formula, space group, case, method, remark, a_iso(²⁷Al) [MHz], axial part b of the aluminum-27 hyperfine interaction (A∥ = A_iso + 2b) [MHz]
alpha-Al2O3, R-3c, "Bi on Al's site, charge +1, spin 1/2, about C3 symmetry, nucleus: Al with 6 O at 1.80 to 1.98 Å, 2.96 Å from the atom with the most spin, mean of 3 alike", DD-PBE0 on HSE06 geometries, the isotropic part lacks core polarization, -4.67, 0.32
2H-AlN, -, "C_N–Ca_Al, charge +1, spin 1/2, about Cs symmetry, nucleus: Al with 4 N at 1.86 to 1.94 Å, 1.94 Å from the atom with the most spin", PBEsol on HSE06 geometries, this charge is never the stable one; the isotropic part lacks core polarization, -15.6, 0.60